## Ga4ZnMg2 in I4/mmm
r2SCAN results
middle principal plasma frequency normalised by the highest: 1
α_sol (flat surface): 30 %
visible light transmission (VLT) at 10 nm film thickness: 11 %
quasi-static Q_LSPR (−ε1/ε2) at 300 nm: 1.66
reflectance at 300 nm: 76 %
reflectivity difference ΔR between polarisations at λ = 300 nm: 1 points